Simulation summary

With r2SCAN+rVV10//rev-vdW-DF2, we obtain for SiCl3N(CH3)2/PtSi(011), Si-terminated, axes b < a < c (remark: the same calculation in rev-vdW-DF2 missed its lab check) a binding energy to the surface (negative if bound) of -1.12 eV and a formation energy against CH4(g), NH3(g), SiH4(g), HCl(g) and H2(g) of -2.13 eV.
With RPBE//rev-vdW-DF2, we obtain for HN(CH3)2 adsorbed on Si-terminated tetragonal MoSi2(112) precovered with 2.4 N(CH3)2 per nm² (1.24 nm² cell) (remark: the same calculation in rev-vdW-DF2 missed its lab check on clean surfaces) a binding energy to the surface (negative if bound) of -0.30 eV and a shift in adsorption energy vs. the clean surface (positive if weaker) of 0.38 eV.
With r2SCAN+rVV10, we obtain for hydrogen adatom on the clean InAs (110) surface (coverage 0.64 per nm²) (remark: this method missed its lab check) a ΔE_ads (negative means binding) of -1.81 eV and an adsorption energy using one-half the total energy of free H2 as the zero of 0.53 eV.
Calculations on SiCl4 adsorbate on bixbyite In2O3(111) bearing 3.4 bridging F per nm² from fluorination (coverage 0.56 per nm², intact) with ωB97M-V//r2SCAN+rVV10 (remark: not checked against measurements; at best metastable, as a reacted form is lower in r2SCAN+rVV10; a bond of the surface opens) yield a ΔE_ads (negative means binding) of -1.09 eV.
Calculations on MoH2Cp2 adsorbed on Mo(110) precovered with 4.6 H per nm² (1.75 nm² cell) with RPBE//rev-vdW-DF2 (remark: the same calculation in rev-vdW-DF2 missed its lab check on clean surfaces) yield a binding energy to the surface (negative if bound) of -2.25 eV.
With vdW-DF2, we obtain for SiH2I2 on 1 ML fcc-site H preadsorbed on Ru(0001) (coverage 0.99 per nm², intact) (remark: not checked against measurements) a ΔE_ads (negative means binding) of -0.43 eV.
With HSE06-D3//r2SCAN+rVV10, we obtain for HCl adsorbate on a bare β-Ga2O3(010) slab (coverage 0.73 per nm², intact) (remark: not checked against measurements; the surface is metastable, as it has a lower form; at best metastable, as a reacted form is lower in r2SCAN+rVV10) a ΔE_ads (negative means binding) of -0.33 eV.
Calculations on IrCl3 adsorbed on the Ir (111) facet with rev-vdW-DF2 (remark: this method missed its lab check) yield a binding energy to the surface (negative if bound) of -4.65 eV and a formation energy relative to Ir(s), HCl(g) and H2(g) of -1.35 eV.
With HSE06-D3//r2SCAN+rVV10, we obtain for CO2/monolayer MoS2, freestanding (coverage 0.72 per nm², intact) (remark: not checked against measurements) a ΔE_ads (negative means binding) of -0.22 eV.
With vdW-DF2, we obtain for NEt3 adsorbed on Co(0001), with a full layer of H in fcc hollows (coverage 1.19 per nm², intact) (remark: not checked against measurements) a ΔE_ads (negative means binding) of -0.49 eV.
With rev-vdW-DF2, we obtain for SiMe2Cl2 adsorbed on TiN(111), with a full layer of NH in the places of the next N (coverage 1.08 per nm², intact) (remark: not checked against measurements; an idealized termination) a ΔE_ads (negative means binding) of -0.42 eV.
Calculations on Ti(OiPr)4 adsorbed on bare C54-TiSi2(001) (coverage 0.64 per nm², intact) with r2SCAN+rVV10 (remark: not checked against measurements; the thin slab distorts; the surface is metastable, as it has a lower form) yield a ΔE_ads (negative means binding) of -3.88 eV.